Computed values

- Al7As6Sb (R3m), neutral point defect As_i, 42-atom simulation cell: r2SCAN maximum atomic displacement in the host lattice 0.898 angstrom
- La3YGa4 (P4/mmm), neutral C interstitial, 32-atom cell: r2SCAN maximum atomic displacement in the host lattice 0.080 angstrom
- Cu3BiS4 (I-42m), neutral point defect H_i, 32-atom simulation cell: r2SCAN maximum atomic displacement in the host lattice 0.551 angstrom
- Pt3Pd3Zn (P63/m), neutral point defect O_i, 28-atom simulation cell: r2SCAN maximum atomic displacement in the host lattice 0.303 angstrom
- Cd2Zn3S2Te3 (R3m), neutral point defect Zn_i, 30-atom simulation cell: HSE06 maximum atomic displacement in the host lattice 1.104 angstrom
- Au3In (Pm-3m), neutral point defect C_i, 32-atom simulation cell: r2SCAN maximum atomic displacement in the host lattice 0.295 angstrom
- Ta3Mo (Pmma), neutral Ta vacancy (site 2 of 3), 32-atom cell: r2SCAN maximum atomic displacement in the host lattice 0.154 angstrom
- NaO (disodium peroxide) (Cmce), neutral point defect F_i, 32-atom simulation cell: r2SCAN maximum atomic displacement in the host lattice 0.348 angstrom
- CaRhN (P42/mmc), neutral C interstitial, 24-atom cell: r2SCAN maximum atomic displacement in the host lattice 0.537 angstrom
- La2Zn2In (P4/mbm), neutral point defect La_i, 30-atom simulation cell: r2SCAN (remark: doubtful: the result may have an error that comes from the set-up or the analysis) maximum atomic displacement in the host lattice 2.683 angstrom
- RbNaTeBr6 (P312), neutral point defect Rb_i, 27-atom simulation cell: r2SCAN maximum atomic displacement in the host lattice 0.461 angstrom
- CoPtNi6 (P-6m2), neutral point defect H_i, 24-atom simulation cell: r2SCAN maximum atomic displacement in the host lattice 0.042 angstrom